compound & symmetry & functional & result \\
\hline
Pt2Be & Fm-3m & DFT-r2SCAN & net magnetic moment 0.00 μB per atom \\
FrUTaO6 & Pnma & DFT-r2SCAN & formation energy -3.08 eV per atom \\
HfZr$_2$Ga$_2$ & #127 & DFT-r2SCAN & volume 19.7 Å³ per atom \\
Na2LiBe2F7 & P-421m & DFT-HSE06 & calculated band gap 9.44 eV \\